- Cs3TlSn4 (Cmcm): DFT (PBE) E_form -0.2 eV per atom
- LaPt₂ (I4₁/amd): DFT (r2SCAN) density 12.63 g/cm³, formation energy with respect to competing phases 83 meV per atom, E_coh per atom 6.18 eV per atom, density of states at the Fermi level 0.40 per eV per atom
- Na₂SiN₂ (Ibam): r2SCAN+rVV10 magnetization M 0.0 μB per atom
- Mn₆PtAu₂ (I4/mmm): DFT (r2SCAN) density 11.05 g/cm³, formation energy with respect to competing phases 13 meV per atom, E_coh per atom 3.95 eV per atom, density of states at the Fermi level 0.49 per eV per atom
- Ag(BF₄)F (P4/n): DFT (PBE) computed direct gap Eg^dir 0.25 eV
- Y₂MnFe₃ (R-3m): DFT (r2SCAN) E_form 0.1 eV per atom
- FeCo3P4 (Pmc21): DFT (PBE) computed energy band gap 0.0 eV
- W₂Os₅AlB₂ (P4/mbm): DFT (PBE) magnetization M 0.0 μB per atom
- calcium dibromide (C2/c): r2SCAN+rVV10 (remark: without LO-TO splitting) maximum zone-center phonon frequency (no LO-TO splitting) 229 cm-1
- SrMnH₃ (P4/mmm): DFT (r2SCAN) density 4.20 g/cm³, formation energy with respect to competing phases 139 meV per atom, E_coh per atom 2.70 eV per atom, density of states at the Fermi level 0.43 per eV per atom
- LiMnVO₄ (Cmcm): DFT (PBE) maximum atomic magnetic moment μ_max 3.92 μB, Js 0.00 T, lowest energy among non-FM spin configurations, referenced to FM -39 meV per magnetic atom
- LuCoTe (F-43m): DFT (r2SCAN) cell volume per atom 20 Å3/atom
- Pt₂ZnAl (P4/mmm): DFT (r2SCAN) density 14.05 g/cm³, formation energy with respect to competing phases 11 meV per atom, E_coh per atom 4.97 eV per atom, density of states at the Fermi level 0.22 per eV per atom
- L21 Au₂MnIn: DFT (r2SCAN) density 13.00 g/cm³, formation energy with respect to competing phases 68 meV per atom, E_coh per atom 3.37 eV per atom, density of states at the Fermi level 0.36 per eV per atom
- IrSeBr (Pmmn): r2SCAN+rVV10 cell volume per atom 23 Å3/atom
- Na2CdGeS4 (I-4): HSEsol computed energy band gap 3.4 eV
- La3Mn2As2F7 (Imm2): r2SCAN+U maximum atomic magnetic moment μ_max 4.27 μB, Js 0.00 T, lowest energy among non-FM spin configurations, referenced to FM -272 meV per magnetic atom
- Hf₂Nb₃Ir₃ (P6₃/mcm): DFT (r2SCAN) E_form -0.4 eV per atom
- Na₂SrP₂ (I4/mmm): hybrid DFT (HSE06) computed energy band gap 0.3 eV
- Li₃Fe₅S₈ (P-4): r2SCAN+rVV10 magnetization M 0.2 μB per atom
- TlFeF4 (P21/c): DFT (PBE) cell volume per atom 16 Å3/atom
- 3R-CuRhO₂: DFT (r2SCAN) density 7.04 g/cm³, formation energy with respect to competing phases -33 meV per atom, E_coh per atom 4.54 eV per atom
- cobaltous oxide (P6₃/mmc): r2SCAN+U+rVV10 density 6.47 g/cm³, formation energy with respect to competing phases 103 meV per atom [experiment: CoO (Fm-3m): density 6.438 g/cm³ (298 K)]
- silicon(IV) fluoride (I-43m): HSE06+D3 E_form -3.3 eV per atom